First-principles data

EAM (force field) gives the (100) surface of Fe2Pt2Ni5 (space group C2/m) (film 12.0 angstroms in thickness) a surface energy of 2.44 J/m².
r²SCAN predicts that Sr5AgO6 (space group C2/m) has a lattice constant a of 6.349 Å, a lattice constant b of 10.63 Å, a lattice constant c of 6.344 Å, a density of 5.376 g/cm³, a mean distance to the nearest neighbour of 2.452 Å and a β of the conventional cell of 112.1 °.
HSE predicts that MoBr2Cl2 (space group C2/m) has a computed band gap of 0.00 eV.
rVV10 predicts that a two-dimensional crystal of InAt3 (space group C2/m) (1 monolayer) has a hole mass (harmonic mean over directions) of 0.460 m_e.